Q: What does PET-OMat-S (machine-learned potential) give for Sr₂AgAl (010) in P2₁/m (film thickness 9.3 Å)?
A: The specific surface energy is 0.5 J/m2.

Task: estimate the r²SCAN result for Y8TeSeS6 in Immm.
Answer: mean atomic volume 23 Å3/atom

Q: What does HSE give for NiV₂F₁₂ in P-1?
A: The computed bandgap is 3.3 eV.

Task: estimate the r²SCAN result for Pd substituting for Al in Mn2AlB2 MAB phase in Cmmm (1 in 5) (remark: doubtful).
Answer: a-axis lattice constant 2.940 Å, cell parameter along the b axis 11.13 Å, cell length c 3.009 Å, avg. dopant–NN distance (2 neighbors) 2.234 Å and change in average atomic volume 10.54 %

Q: What does DFT-LDA give for La₂Cu₂O₅ (010) in Pbam (film thickness 20.8 Å)?
A: The workfunction is 4.5 eV.

Q: What does r²SCAN give for RhPd2In4 in I4/mmm?
A: The a-axis lattice constant is 6.374 Å and the cell length c is 6.576 Å.

Task: estimate the r²SCAN result for the (110) surface of OsRuP4 in P2/m (5.0 Å film).
Answer: specific surface energy 1.1 J/m2

Task: estimate the HISS result for a tungsten substitutional on zirconium in Zr₂Cu₂GeSiP₂ in P-4m2 (on 1 of 8 sublattice sites).
Answer: near-Fermi-level density of states (DOS, window half-width ≈ 0.4 eV) 0.197 states/eV per atom